Calculated properties

| Crystal | Symmetry | System | Theory | Result |
|---|---|---|---|---|
| eta-Sn₄Au | Ccce | -3% uniaxial strain along [100] | r2SCAN | distance from Au to its farthest first-shell neighbor 2.906 Å; mean lateral strain ε_lat 0.972 % |
| Ag10PtAu | Fmmm | -1.5% biaxial strain in the (100) plane | r2SCAN | distance from Au to its farthest first-shell neighbor 2.915 Å; (100) out-of-plane strain 1.800 % |
| monoclinic Au₂Pt | C2/m | +1.2% uniaxial strain along [100] | r2SCAN | distance from Au to its farthest first-shell neighbor 2.922 Å; mean lateral strain ε_lat -0.532 % |